Simulation summary

Calculations on Au substituting for Cu in Ti2CuAl3 (space group P3m1) (1 in 4) with HSE06 hybrid DFT yield a N(E) within ~0.4 eV of EF of 0.483 states/eV per atom.